Crystal	Symmetry	Theory	Mixing energy relative to In4NPAs2 and In4NPSb2 in the I-4 structure [meV per atom]
In4NPSbAs	I-4	r²SCAN50	-3.002